First-principles data

Task: estimate the SevenNet-0 (machine-learned potential) result for YScIn (P3m1) (4 + 4 superlattice).
Answer: E<sub>f</sub> -0.39 eV atom⁻¹

Task: estimate the DFT-PBEsol result for Sr<sub>2</sub>ZrTiO<sub>6</sub> (Pmm2).
Answer: E<sub>f</sub> -3.27 eV atom⁻¹

Q: What does DFT (LDA) give for Ga4PAsBiSb (Cm) (2 + 2 superlattice) (remark: doubtful: it includes the strain energy of another functional's geometry)?
A: The E<sub>f</sub> is -0.11 eV atom⁻¹.

Task: estimate the SevenNet-0 (machine-learned potential) result for Rh2SiGe (Pmc21) (3 + 3 superlattice).
Answer: E<sub>f</sub> -0.70 eV atom⁻¹

Q: What does DFT-PBEsol give for ScInO3 (P63/mmc)?
A: The E<sub>f</sub> is -2.59 eV atom⁻¹.

Task: estimate the PBE+D3(BJ) result for TiSnS4 (P3m1).
Answer: E<sub>f</sub> -0.93 eV atom⁻¹

Q: What does rSCAN give for KAlF4 (I-4m2) (remark: doubtful: it includes the strain energy of another functional's geometry)?
A: The E<sub>f</sub> is -3.54 eV atom⁻¹.

Task: estimate the DFT (r2SCAN) result for NbWMo<sub>6</sub> (Pmmm) (periodic 1/1 multilayer).
Answer: E<sub>f</sub> -0.05 eV atom⁻¹

Task: estimate the PET-OMat-S+D3(BJ) (machine-learned potential) result for MgSn<sub>2</sub>Br<sub>6</sub> (P-31m).
Answer: E<sub>f</sub> -1.23 eV atom⁻¹

Task: estimate the DFT (r2SCAN) result for ZrWC (P3m1) (remark: doubtful: it includes the strain energy of another functional's geometry).
Answer: E<sub>f</sub> -0.43 eV atom⁻¹

Q: What does PET-OMat-S (machine-learned potential) give for C15 YNi<sub>2</sub>?
A: The E<sub>f</sub> is -0.43 eV atom⁻¹.

Task: estimate the PET-OMat-S (machine-learned potential) result for Ni<sub>6</sub>FePt (R-3m) (periodic 2/2 multilayer).
Answer: E<sub>f</sub> -0.07 eV atom⁻¹